First-principles data

1. N8Nb5Ta3 (space group Imm2, No. 44): PET-OMAD-S (machine-learned potential) shear modulus (Hill average) 177.2 GPa, Young's modulus (Hill average) 444.6 GPa, Poisson's ratio (Hill average) 0.254, longitudinal speed of sound in a polycrystal 6.954 km/s, transverse speed of sound in a polycrystal 3.991 km/s, elastic Debye temperature 603.8 K
2. AsBInN (space group P3m1, No. 156): MACE-MPA-0 (machine-learned potential) shear modulus (Hill average) 26.09 GPa, Young's modulus (Hill average) 69.97 GPa, elastic constant C11 111.6 GPa, elastic constant C12 37.76 GPa, elastic constant C13 55.93 GPa, elastic constant C33 153.7 GPa